Calculated properties

| Crystal | Case | Functional | Remark | Result |
|---|---|---|---|---|
| Al on Ga's site with added H near the interface of amorphous SiO2 on amorphous InGaZnO4 (model 2) | at a depth of 4.1 Å in amorphous InGaZnO4 from interface 1 | r2SCAN | one site in one model; this method missed its lab check | O-H bond distance, charge state +1 0.983 Å; harmonic O-H stretch frequency at charge +1 3455 cm^-1; anharmonic ν̃(O–H) stretch, charge state +1 3233 cm^-1; harmonic O-D stretch wavenumber at charge state +1 2515 cm^-1; anharmonic O-deuterium stretching vibrational frequency in the +1 charge state 2397 cm^-1 |
| defect complex V_O + 2 H near the heterointerface of an amorphous Al2O3 film on amorphous InGaZnO4 | at a depth of 6.6 Å in amorphous InGaZnO4 from interface 2 | r2SCAN | one site in one model; the passivant doesn't stay bonded at the defect; this method missed its lab check | O-H bond distance, charge state +4 0.985 Å; harmonic O-H stretch frequency at charge +4 3302 cm^-1; anharmonic ν̃(O–H) stretch, charge state +4 2991 cm^-1; harmonic O-D stretch wavenumber at charge state +4 2404 cm^-1; anharmonic O-deuterium stretching vibrational frequency in the +4 charge state 2241 cm^-1 |